CaC2-type C₂Lu, (100) face, 5.3-Å-thick slab
functional: PBEsol
surface energy: 1.50 J/m²

AsNb in I4₁md, no. 109, (110) face, 8.5-Å-thick slab
functional: PBE
remark: doubtful: it includes the strain energy of another functional's geometry
surface energy: 1.79 J/m²